First-principles data

At the r²SCAN level, As4Hf2Ni2Pd2Ti (Pm, monoclinic) (remark: without LO-TO splitting) shows a highest-frequency Γ mode without LO–TO splitting of 302 cm-1.